[HSE06] HfZrO4 in Pc, no. 7, W_Hf–La_Hf center, polar orthorhombic phase, Hf and Zr in alternate (001) planes, charge -2, spin 3/2, about C1 symmetry, nucleus: Zr with 7 O at 2.05 to 2.31 Å, 3.46 Å from the atom with the most spin (remark: hardly checked against measurements for such a metal; the isotropic part is numerically unsure by about 3 MHz; the isotropic part lacks core polarization): zirconium-91 principal hyperfine coupling (smallest in magnitude) = -5.22 MHz, intermediate-magnitude principal value of the ⁹¹Zr hyperfine tensor = -5.70 MHz, ⁹¹Zr principal hyperfine coupling constant of largest magnitude = -6.73 MHz
[HSE06] baddeleyite (ZrO2), S_O defect, charge -1, spin 1/2, on the O site with 3 Zr at a mean 2.09 Å, about C1 symmetry, nucleus: Zr with 7 O at 2.07 to 2.28 Å, 3.17 Å from the atom with the most spin (remark: hardly checked against measurements for such a metal; much of the isotropic part may be the PAW potential's error; the isotropic part is numerically unsure by about 3 MHz; the orbital term is left out, and may be large; the isotropic part lacks core polarization): zirconium-91 principal hyperfine coupling (smallest in magnitude) = 17.4 MHz, intermediate-magnitude principal value of the ⁹¹Zr hyperfine tensor = 33.6 MHz, ⁹¹Zr principal hyperfine coupling constant of largest magnitude = 39.9 MHz
[HSE06] zircon (ZrSiO4), Al_Si defect, charge 0, spin 1/2, about Cs symmetry, nucleus: Zr with 8 O at 2.10 to 2.36 Å, 2.36 Å from the atom with the most spin (remark: a lower, rearranged state exists; the isotropic part is numerically unsure by about 3 MHz; the isotropic part lacks core polarization): zirconium-91 principal hyperfine coupling (smallest in magnitude) = 5.67 MHz, intermediate-magnitude principal value of the ⁹¹Zr hyperfine tensor = 5.92 MHz, ⁹¹Zr principal hyperfine coupling constant of largest magnitude = 6.83 MHz
[HSE06] wurtzite AlN in P63mc, Be on Al's site next to Zr on Al's site, charge +1, spin 1/2, about C1 symmetry, nucleus: Zr with 5 N at 2.02 to 2.90 Å, part of the defect, 3.79 Å from the atom with the most spin (remark: the isotropic part is numerically unsure by about 3 MHz; the isotropic part lacks core polarization): zirconium-91 principal hyperfine coupling (smallest in magnitude) = -0.11 MHz, intermediate-magnitude principal value of the ⁹¹Zr hyperfine tensor = 0.46 MHz, ⁹¹Zr principal hyperfine coupling constant of largest magnitude = 0.54 MHz